According to r2SCAN+rVV10, the etch step (*Ge)GeF3 + H2O(g) → *GeH + GeF3(OH)(g) (H2O breaking the last Ge-Ge back bond; once the site has reacted with 2 HF) on Ge(111), with one H on each top Ge atom (1.25 nm² cell) (remark: may include the relief of strain in an etched pit) has a zero-point correction to the reaction energy (from the separated reactants to the separated products) of -0.04 eV.